With HSE06 on r²SCAN geometries, we obtain for a Ga atom (bonded to 5 O at 1.90 to 2.06 Å) in amorphous In-Ga oxide (In:Ga = 1:5) (defect-free, quenched sample 2) (remark: such values missed their lab check; a learned potential made the glass; the sign means little, as η is near 1) a gallium-71 quadrupolar coupling C_Q of 16.1 MHz.
Calculations on TaSi2 (space group P6_222) (Ta-rich by 0.2 at.%) with RPBE + transition-state theory with r²SCAN vibrations (remark: the same calculation in r2SCAN missed its lab check on diffusion in compounds; a lower path may exist) yield an Ea of Ta net-transport diffusivity (not tracer) at 300 °C, ∥ c of 1.57 eV, a log₁₀(Dc / cm² s⁻¹) for net Ta transport at 100 °C (non-tracer) of -25.8, a log₁₀(Dc / cm² s⁻¹) for net Ta transport at 300 °C (non-tracer) of -18.4 and a log₁₀(Dc / cm² s⁻¹) for net Ta transport at 400 °C (non-tracer) of -16.4.
With LDA on r²SCAN+rVV10 geometries, we obtain for a substitutional Mg–Hf pair on Ga sites at the 180° (10-10) domain wall of wurtzite GaN (inversion domain boundary of zigzag IDB* type, charge state 0, defect occupying (0.333, 0.667, 0) and (-0.333, 0.333, -0.5) in paraelectric-cell coordinates, wall area per defect 99 Å², wall advancing as a flat plane) (remark: not checked against measurements) a ΔE_barrier for the DW to pass the defect, overall, easier direction of 3.562 eV, an overall energy barrier for the domain wall to pass the defect, harder direction of 3.600 eV and a domain-wall motion barrier without the defect, for the same wall area of 3.459 eV.
With transition-state theory on ωB97M-V//r²SCAN+rVV10, we obtain for the reaction O-H* + HfI4 → O-HfI3* + HI at a full inhibitor layer of bis(dimethylamino)dimethylsilane (bound by SiMe2(NMe2)2 + H* → SiC4H12N* + C2H7N; 2.1 per nm²) on amorphous SiO2 with 4.1 OH per nm² (1.45 nm² cell, gas at 10 Pa) (remark: not checked against measurements; one patch of a glass that a learned potential made; the slab has a lower form; with estimated vibrations) an Arrhenius activation energy of the reaction from the adsorbed state at 250 °C of 0.76 eV, a log10 of the forward rate constant from the adsorbed state (s⁻¹) at 250 °C of 5.8, a log10 of the backward rate constant (s⁻¹) at 250 °C of 9.4 and a log10 of the reactive uptake coefficient at 250 °C of -1.7.